Simulation summary

surface reaction CH3C(O)2CHC(CH3)O_ads → CH3C(O)2CHC(CH2)O_ads + H_ads on single-crystal Ir(100); optB88-vdW//rev-vdW-DF2 (remark: the same calculation in rev-vdW-DF2 missed its lab check); transition-state energy relative to the adsorbed reactant: 0.46 eV
Al(C2H5)3F* → Al(C2H5)2F* + C2H5* step on Al-terminated D0₂₃ ZrAl3(110); rev-vdW-DF2 (remark: this method missed its lab check); transition-state energy relative to the adsorbed reactant: 0.54 eV
ligand dissociation step AlH(Me-amd)(ad) → AlH(ad) + Me-amd(ad) on the Al/Ru-terminated (110) face of RuAl, Me-amd: N,N'-dimethylacetamidinate; RPBE//rev-vdW-DF2 (remark: only an estimate, as no saddle converged); transition-state energy relative to the adsorbed reactant: 1.94 eV
reaction Rh(EtCp)(chd)* → Rh(cyclo[C(CHCH3)CHCHCHCH])(chd)* + H* on Rh(211) precovered with 7.3 CO per nm², 1.78 nm² cell, chd: 1,3-cyclohexadiene; rev-vdW-DF2 (remark: this method missed its lab check on clean surfaces' barriers); transition-state energy relative to the adsorbed reactant: 0.70 eV; energy of the activated complex relative to the reactant in the gas phase: -2.01 eV